ordered LaI1.5Cl1.5 (space group P-6, no. 174)
functional: r2SCAN+rVV10
average Bader volume per La atom: 21.0 Å^3
average Bader volume per I atom: 42.4 Å^3
average Bader volume per Cl atom: 26.7 Å^3

Ho2Co3Ga9 (space group Cmcm, no. 63)
functional: r²SCAN
average Bader volume per Ho atom: 15.5 Å^3
average Bader volume per Co atom: 14.1 Å^3
average Bader volume per Ga atom: 15.6 Å^3

ZrAu2 (space group P6/mmm)
functional: r²SCAN
average Bader volume per Zr atom: 14.3 Å^3
average Bader volume per Au atom: 20.6 Å^3

YHf3Pd12 (space group P4/mmm, no. 123)
functional: r²SCAN
average Bader volume per Y atom: 13.1 Å^3
average Bader volume per Hf atom: 12.5 Å^3
average Bader volume per Pd atom: 17.2 Å^3

CmCoH4 (space group Cmcm)
functional: r²SCAN
average QTAIM atomic volume of Cm: 17.9 Å^3
average Bader volume per Co atom: 11.5 Å^3
average Bader volume per H atom: 5.7 Å^3

ErSi2 (space group Cmcm, no. 63)
functional: r²SCAN
average Bader volume per Er atom: 15.5 Å^3
average Bader volume per Si atom: 21.5 Å^3

Pd14AuAl (space group Amm2, no. 38)
functional: r²SCAN
average Bader volume per Pd atom: 15.4 Å^3
average Bader volume per Au atom: 17.9 Å^3
average Bader volume per Al atom: 7.1 Å^3

AgPdCl6 (space group C2/c, no. 15)
functional: r2SCAN+rVV10
average Bader volume per Ag atom: 16.6 Å^3
average Bader volume per Pd atom: 12.6 Å^3
average Bader volume per Cl atom: 26.8 Å^3

La4Mg5Co2 (space group P2/m, no. 10)
functional: r²SCAN
average Bader volume per La atom: 27.6 Å^3
average Bader volume per Mg atom: 26.9 Å^3
average Bader volume per Co atom: 25.9 Å^3

SrTeS3 (space group Pnma, no. 62)
functional: r2SCAN+rVV10
average Bader volume per Sr atom: 20.2 Å^3
average Bader volume per Te atom: 21.9 Å^3
average Bader volume per S atom: 29.9 Å^3

VPO4 (space group Pnma, no. 62)
functional: r2SCAN+U
average Bader volume per V atom: 8.3 Å^3
average Bader volume per P atom: 2.7 Å^3
average Bader volume per O atom: 14.7 Å^3

ScZrRuAg (space group P4mm, no. 99)
functional: r²SCAN
average Bader volume per Sc atom: 11.1 Å^3
average Bader volume per Zr atom: 14.6 Å^3
average Bader volume per Ru atom: 23.9 Å^3
average Bader volume per Ag atom: 24.6 Å^3

TiNbRh2 (space group P4/mmm, no. 123)
functional: r²SCAN
average Bader volume per Ti atom: 8.8 Å^3
average Bader volume per Nb atom: 14.6 Å^3
average Bader volume per Rh atom: 18.7 Å^3

WPt12Ga3 (space group P4/mmm, no. 123)
functional: r²SCAN
average Bader volume per W atom: 12.3 Å^3
average Bader volume per Pt atom: 16.4 Å^3
average Bader volume per Ga atom: 10.5 Å^3

YV6Ge6 (space group P6/mmm, no. 191)
functional: r²SCAN
average Bader volume per Y atom: 14.2 Å^3
average Bader volume per V atom: 11.5 Å^3
average Bader volume per Ge atom: 19.4 Å^3

ordered Rb0.5Li0.5BiSe2 (space group Cmcm, no. 63)
functional: r2SCAN+rVV10
average Bader volume per Rb atom: 27.6 Å^3
average Bader volume per Li atom: 3.5 Å^3
average Bader volume per Bi atom: 24.2 Å^3
average Bader volume per Se atom: 36.5 Å^3

CuGa2Al (space group P2_1/m, no. 11)
functional: r²SCAN
average Bader volume per Cu atom: 17.5 Å^3
average Bader volume per Ga atom: 16.7 Å^3
average Bader volume per Al atom: 11.7 Å^3

WCr4Pt (space group F-43m, no. 216)
functional: r²SCAN
average Bader volume per W atom: 16.1 Å^3
average Bader volume per Cr atom: 10.3 Å^3
average Bader volume per Pt atom: 18.9 Å^3

Sr3CoTa2O9 (space group P-3m1, no. 164)
functional: r2SCAN+U
average Bader volume per Sr atom: 16.4 Å^3
average Bader volume per Co atom: 8.5 Å^3
average Bader volume per Ta atom: 8.7 Å^3
average Bader volume per O atom: 13.2 Å^3

Ba2CoSi2O7 (space group P-42_1m, no. 113)
functional: r2SCAN+U
average Bader volume per Ba atom: 24.4 Å^3
average Bader volume per Co atom: 12.2 Å^3
average Bader volume per Si atom: 2.9 Å^3
average Bader volume per O atom: 16.6 Å^3

Mg3Zr2Ti2 (space group Cmmm, no. 65)
functional: r²SCAN
average Bader volume per Mg atom: 18.2 Å^3
average Bader volume per Zr atom: 28.0 Å^3
average Bader volume per Ti atom: 19.7 Å^3

Pr2AlGe6 (space group C2/m)
functional: r²SCAN
average Bader volume per Pr atom: 21.3 Å^3
average Bader volume per Al atom: 9.1 Å^3
average Bader volume per Ge atom: 23.7 Å^3

Zr2InSb2 (space group P4/mbm, no. 127)
functional: r²SCAN
average Bader volume per Zr atom: 16.2 Å^3
average Bader volume per In atom: 26.6 Å^3
average Bader volume per Sb atom: 30.5 Å^3

Pt3Si (space group P2_1/m, no. 11)
functional: r²SCAN
average Bader volume per Pt atom: 17.4 Å^3
average Bader volume per Si atom: 7.7 Å^3

Zr6TiPd (space group I4/mmm, no. 139)
functional: r²SCAN
average Bader volume per Zr atom: 21.3 Å^3
average Bader volume per Ti atom: 16.5 Å^3
average Bader volume per Pd atom: 26.7 Å^3

InSe2 (space group Cmcm, no. 63)
functional: r²SCAN
average Bader volume per In atom: 17.3 Å^3
average Bader volume per Se atom: 28.4 Å^3

Na2LiAlF6 (space group P2_1/c, no. 14)
functional: r²SCAN
average Bader volume per Na atom: 7.9 Å^3
average Bader volume per Li atom: 2.9 Å^3
average Bader volume per Al atom: 3.0 Å^3
average Bader volume per F atom: 13.6 Å^3

Yb2Mn2O7 (space group Fd-3m, no. 227)
functional: r2SCAN+U
average Bader volume per Yb atom: 11.7 Å^3
average Bader volume per Mn atom: 6.8 Å^3
average Bader volume per O atom: 11.7 Å^3

BaGaSbS4 (space group P2_1/m, no. 11)
functional: r2SCAN+rVV10
average Bader volume per Ba atom: 27.4 Å^3
average Bader volume per Ga atom: 11.7 Å^3
average Bader volume per Sb atom: 24.0 Å^3
average Bader volume per S atom: 31.2 Å^3

Sr5Sb3 (space group P63/mcm)
functional: r2SCAN+rVV10
average Bader volume per Sr atom: 23.2 Å^3
average Bader volume per Sb atom: 55.1 Å^3

Na5PS4Cl2 (space group Amm2)
functional: r²SCAN
average Bader volume per Na atom: 10.0 Å^3
average Bader volume per P atom: 10.5 Å^3
average Bader volume per S atom: 36.5 Å^3
average Bader volume per Cl atom: 36.9 Å^3

Ce7O12 (space group R-3)
functional: r2SCAN+U
average Bader volume per Ce atom: 17.1 Å^3
average Bader volume per O atom: 14.8 Å^3